Calculated properties

Compound; Space group; System; Method; Remark; Result
SrAl2TiO6; C2/c; -; DFT (r2SCAN); has imaginary modes; "frequency of the most unstable phonon mode -34 cm⁻¹; phonon cut-off frequency ν_max 912 cm⁻¹; highest longitudinal-optic mode frequency at the Brillouin zone centre 912 cm⁻¹"
Gd6MoO12; R-3; at 600 K; DFT (r2SCAN); -; "phonon frequency at 50% of cumulative κ_lat (grain size 100 nm) 56 cm⁻¹; phonon frequency at 90% of cumulative κ_lat (grain size 100 nm) 242 cm⁻¹"
Sr3CrSn2O9; C2/m; -; r2SCAN+U; "has imaginary modes; without LO-TO splitting"; highest phonon wavenumber at q = 0 (without LO–TO splitting) 835 cm⁻¹
CrH2C4PO4; Cmce, #64; -; r2SCAN+rVV10; -; "phonon free energy F_ph(50 K) 126 meV per atom; phonon free energy F_ph(100 K) 123 meV per atom; phonon free energy F_ph(200 K) 113 meV per atom; phonon free energy F_ph(298 K) 97 meV per atom; phonon free energy F_ph(600 K) 19 meV per atom; phonon free energy F_ph(1000 K) -132 meV per atom"